Computed values

Calculations on an In atom (bonded to 5 O; 2.85 Å from the defect) at an O vacancy holding one H (charge +1; as H on metal; the missing O was bonded to 2 Ga and 1 Zn; nearest metals Ga at 1.8 Å, Zn at 2.0 Å, Ga at 2.8 Å, In at 2.9 Å and In at 3.4 Å) in a-InGaZnO4 with r2SCAN (remark: not checked against measurements; a learned potential made the glass; includes a lasting rearrangement of the glass; without the cell's charged background, about 0.2 eV higher per unit of positive charge; with the core hole its sign may differ) yield an In 1s XPS binding energy shift (initial-state approximation) referenced to the mean of all In sites in the defect-free film of -0.10 eV and a change in the atom's initial-state In 1s binding energy on introducing the defect of -0.12 eV.